DFT results

1. cubic ordered Hf0.75Ti0.25N (space group Pm-3m): GGA-PBEsol V/N 10.9 Å^3/atom
2. orthorhombic sodium gadolinium vanadium oxide (NaGdVO4) (space group Pbcm): PBE+U magnetization M 0.00 μB per atom
3. trigonal AlAsGaSb (space group P3m1), biaxially strained by +1% in the (0001) plane: DFT-LDA (remark: doubtful: the gap is so narrow that the bands may be inverted) harmonic mean of the directional hole effective masses 0.127 m_e
4. cubic zirconium diselenide (space group Fm-3m): r²SCAN (remark: doubtful) mean density of states in a window of roughly ±0.2 eV centred on E_F 0.305 states/eV per atom
5. TlAlH4 (space group I4/mcm), +4.5% biaxial strain in the (001) plane, other dimensions held: GGA-PBE nearest-neighbor distance averaged over all atoms 1.947 Å, minimum first-shell coordination distance d_min of Al 1.723 Å, maximum distance from Al to its first-shell neighbors 1.813 Å
6. GaAlP2 (space group R3m): GFN1-xTB (tight binding) V/N 21.9 Å^3/atom
7. hexagonal PtAu intermetallic (space group P-6m2): GGA-PBE bulk modulus B 175 GPa
8. cubic AuLiGa intermetallic (space group F-43m): DFT-LDA V/N 17.6 Å^3/atom
9. monoclinic ordered NiGe0.125Si0.875 (space group Pm), under uniaxial strain of +4.5% in the [100] direction: SevenNet-0 (machine-learned potential) V/N 12.4 Å^3/atom
10. tetragonal mercury boride (Hg2B) (space group P42/mnm): PET-MAD-S 1.6 (machine-learned potential) Hill shear modulus 22.26 GPa, modulus of elasticity (Hill average) 61.01 GPa
11. VMo2Si6 (space group Fmmm): SevenNet-l3i5 (machine-learned potential) V/N 13.4 Å^3/atom
12. gallium telluride, 2D slab, under an in-plane biaxial strain of +3%: HSE06@PBE ionization energy 5.55 eV
13. BrCl2CsPb perovskite (space group P4/mmm): PET-MAD-S 1.6 (machine-learned potential) V/N 38.3 Å^3/atom
14. tetragonal magnesium zirconium tin oxide (Mg2ZrSnO6) (space group P4/mmm): MACE-MPA-0 (machine-learned potential) lowest optical-branch frequency at the BZ center (negative for an imaginary mode) -289.4 cm^-1
15. orthorhombic ZnGeN2 (space group Pna21), +3% biaxial strain in the (001) plane, other dimensions held: GGA-PBEsol (remark: doubtful) mean in-plane stress (negative in compression) 11.58 GPa
16. iridium: GGA-PBE a-axis length 3.866 Å, calculated density 22.10 g/cm^3, nearest-neighbor distance averaged over all atoms 2.733 Å; vs experiment: a = 3.839 Å (293 K), density = 22.5 g/cm³ (fcc, 293 K)
17. IrMn (space group P4/mmm), +1.2% biaxial strain in the (001) plane: GGA-PBEsol strain perpendicular to the (001) plane -0.933 %
18. ScCu2InO4 (space group C2/m), -4.5% biaxial strain in the (010) plane, other dimensions held: DFT-LDA (remark: doubtful) harmonic mean of the directional hole effective masses 2.057 m_e
19. monoclinic GeSi3Sn2 (space group Cm), under uniaxial strain of -1.5% in the [001] direction: GGA-PBEsol a-axis length 21.37 Å, b lattice parameter 4.148 Å, lattice parameter c 7.059 Å, calculated density 4.438 g/cm^3, nearest-neighbor distance averaged over all atoms 2.449 Å, minimum first-shell coordination distance d_min of Sn 2.527 Å
20. CGe2O2, 2D slab, under an in-plane biaxial strain of -1.5%: PET-MAD-S 1.6 (machine-learned potential) lowest optical-branch frequency at the BZ center (negative for an imaginary mode) 172.1 cm^-1
21. orthorhombic magnesium zinc tin oxide (MgZnSn4O10) (space group Amm2), +2% biaxial (001) strain at constant perpendicular cell length: PET-OMat-S (machine-learned potential) strain energy per atom 9.657 meV per atom, mean in-plane stress (negative in compression) 5.403 GPa
22. monoclinic titanium iridium silicide (Ti3IrSi4) (space group Pm), biaxially strained by -0.8% in the (001) plane: GGA-PBEsol mean density of states in a window of roughly ±0.2 eV centred on E_F 0.570 states/eV per atom, strain energy per atom 1.506 meV per atom, mean in-plane stress (negative in compression) -1.986 GPa
23. TaSiC2 (space group R3m), on the lattice of TiSiC2: GGA-PBEsol Debye temperature derived from elastic moduli 490.2 K
24. monoclinic ordered Sn0.125Ge0.125Si0.75 (space group Pm), under uniaxial strain of -0.75% in the [010] direction: PET-MAD-S 1.6 (machine-learned potential) V/N 22.0 Å^3/atom